* Hf3Zr3W4N6S8Br4F2 (space group R3): r2SCAN meta-GGA density 6.43 g/cm³, cohesive energy 5.93 eV/atom
* SrYAgTe3 (space group Pnma): r2SCAN meta-GGA density 5.90 g/cm³, cohesive energy 4.02 eV/atom
* Zn10GaTi12N24 (space group P1): r2SCAN meta-GGA density 4.72 g/cm³, energy above competing phases 82 meV/atom, cohesive energy 5.03 eV/atom
* TaPd2Cu (space group P4/mmm): r2SCAN meta-GGA density 12.93 g/cm³, energy above competing phases 92 meV/atom, cohesive energy 5.26 eV/atom, states at Fermi level 0.53 per eV per atom
* ordered TaNiIn0.75Ga0.25 (space group P-43m): DFT (PBEsol) density 11.34 g/cm³, energy above competing phases 136 meV/atom
* KSr4GaAs2Te3 (space group P21/c): r2SCAN+rVV10 density 4.38 g/cm³, cohesive energy 3.75 eV/atom
* cryolite-type Na3ScCl6: r2SCAN+rVV10 density 2.37 g/cm³, energy above competing phases -5 meV/atom, cohesive energy 3.85 eV/atom
* ScHf2In2N2 (space group P-3m1), no spin: r2SCAN meta-GGA density 9.46 g/cm³, cohesive energy 5.73 eV/atom, states at Fermi level 0.28 per eV per atom
* Ag2Hg2SiSeS4 (space group C2): r2SCAN meta-GGA density 5.95 g/cm³, energy above competing phases 32 meV/atom, cohesive energy 2.92 eV/atom
* K2CaSnCl6 (space group P2_1/c): r2SCAN+rVV10 density 2.60 g/cm³, energy above competing phases 25 meV/atom, cohesive energy 3.67 eV/atom
* Sb2SiTe4 (space group R-3m): rev-vdW-DF2 density 6.10 g/cm³, energy above competing phases 72 meV/atom
* CaLaAlO4 (space group I4mm): r2SCAN meta-GGA density 5.30 g/cm³, energy above competing phases 29 meV/atom, cohesive energy 6.47 eV/atom
* RhF3 (space group Pm-3m), no spin: r2SCAN meta-GGA density 4.32 g/cm³, cohesive energy 3.61 eV/atom, states at Fermi level 0.638 per eV per atom
* B-tantalum(V) oxide: r2SCAN meta-GGA density 8.75 g/cm³, energy above competing phases -112 meV/atom, cohesive energy 7.35 eV/atom; vs lab value: Ta2O5 (orthorhombic): density = 8 g/cm³; Ta2O5 (phase not stated): cohesive energy = 7.16 eV per atom (atomization enthalpy at 298 K, from measured heats, thermochemical cycle)
* RbAlTaO3F3 (space group I2_12_12_1): r2SCAN meta-GGA density 5.07 g/cm³, energy above competing phases 18 meV/atom, cohesive energy 5.94 eV/atom
* CrWO6 (space group P21/c): r2SCAN+rVV10 density 5.21 g/cm³, energy above competing phases 57 meV/atom, cohesive energy 5.61 eV/atom
* Eu3Pt2 (space group R-3): r2SCAN meta-GGA density 10.44 g/cm³, energy above competing phases -13 meV/atom, cohesive energy 4.53 eV/atom, states at Fermi level 0.69 per eV per atom
* CaLu2ZrS6 (space group C2/m): r2SCAN meta-GGA density 4.51 g/cm³, energy above competing phases 0 meV/atom, cohesive energy 5.62 eV/atom
* La2Pd6Be (space group Fm-3m): r2SCAN meta-GGA density 9.65 g/cm³, cohesive energy 4.85 eV/atom, states at Fermi level 0.54 per eV per atom
* NaSr2Y2Os6Si6 (space group I4/mmm): r2SCAN meta-GGA density 7.99 g/cm³, energy above competing phases 86 meV/atom, cohesive energy 5.82 eV/atom, states at Fermi level 0.61 per eV per atom
* ScSbO4 (space group P-42_1m): r2SCAN+rVV10 density 5.45 g/cm³, energy above competing phases 9 meV/atom, cohesive energy 5.68 eV/atom
* Ni5MnO6 (space group P3_112): r2SCAN+U density 6.53 g/cm³, energy above competing phases 8 meV/atom
* Sc2Mn3Al9 (space group Cmcm): r2SCAN meta-GGA density 3.68 g/cm³, energy above competing phases 71 meV/atom, cohesive energy 3.92 eV/atom, states at Fermi level 0.36 per eV per atom
* Nb24As17S10 (space group Cm): r2SCAN meta-GGA density 7.10 g/cm³, energy above competing phases 58 meV/atom, cohesive energy 5.48 eV/atom, states at Fermi level 0.21 per eV per atom
* CsScTe2 (space group I4/mcm): r2SCAN+rVV10 density 4.53 g/cm³, energy above competing phases 117 meV/atom, cohesive energy 3.87 eV/atom
* Ta4Pd (space group Fmmm): r2SCAN meta-GGA density 15.91 g/cm³, energy above competing phases 44 meV/atom, cohesive energy 7.31 eV/atom, states at Fermi level 0.95 per eV per atom
* Be15In2Ge15N32 (space group P1): r2SCANh density 5.20 g/cm³, energy above competing phases 47 meV/atom
* KNi4O8 (space group R-3m): r2SCAN+U density 3.78 g/cm³, energy above competing phases 35 meV/atom
* PdPtAu (space group P4/nmm): r2SCAN meta-GGA density 17.35 g/cm³, energy above competing phases 29 meV/atom, cohesive energy 4.42 eV/atom, states at Fermi level 0.80 per eV per atom
* Ta9Sn2C6 (space group Cm), no spin: r2SCAN meta-GGA density 13.11 g/cm³, cohesive energy 7.73 eV/atom, states at Fermi level 0.381 per eV per atom
* IrGa2Al (space group P6_3/mmc): r2SCAN meta-GGA density 9.50 g/cm³, energy above competing phases 121 meV/atom, cohesive energy 4.51 eV/atom, states at Fermi level 0.25 per eV per atom
* strontium nitride chloride (space group R-3m): r2SCAN meta-GGA density 4.05 g/cm³, energy above competing phases -95 meV/atom, cohesive energy 4.10 eV/atom